Calculated properties

crystal & space group & theory & result \\
\hline
RbBeSnCl5 & C2/c & r2SCAN+rVV10 & band centre from the valence band top (filled shells, Cl 3p) -2.84 eV \\
Ra2YbAg5S6 & C2/m & DFT-r2SCAN & sizes of spin moments (with spin-orbit coupling, Yb) 0.51 μB; net spin moment (with spin-orbit coupling) 0.67 μB per formula unit \\
CoNiCu2 & R3m & DFT-r2SCAN & permittivity at 633 nm (ε1) -14; permittivity at 633 nm (ε2) 18 \\
Ra2ZrSnO6 & Fm-3m & DFT-r2SCAN & energy above hull 0.0 meV/atom; cohesive energy 5.86 eV/atom; density 8.44 g/cm³; formation energy with spin-orbit coupling -2.964 eV/atom \\